Calculated properties

Task: estimate the r²SCAN+rVV10, for the best-conducting or the mean polarisation result for Ba<sub>2</sub>SnBi<sub>2</sub> (Immm) (remark: above a zero of ε1 at 0.60 eV that is too damped to count).
Answer: lowest plasmon energy ħω_p (highest-conductivity or averaged polarization) 10.05 eV

Task: estimate the PBEsol, for the best-conducting or the mean polarisation result for Mg3AuAl2 (Pmma) (wavelength: 250, thickness: 10).
Answer: lowest plasmon energy ħω_p (highest-conductivity or averaged polarization) 12.18 eV

Task: estimate the r²SCAN+rVV10, for the best-conducting or the mean polarisation result for Li<sub>2</sub>ZnGa (P6<sub>3</sub>/mmc) (remark: above a zero of ε1 at 2.69 eV that is too damped to count).
Answer: lowest plasmon energy ħω_p (highest-conductivity or averaged polarization) 12.37 eV

Q: What does r²SCAN, for the best-conducting or the mean polarisation give for BaCu<sub>2</sub>Sn<sub>2</sub> (C2/m)?
A: The lowest plasmon energy ħω_p (highest-conductivity or averaged polarization) is 11.71 eV.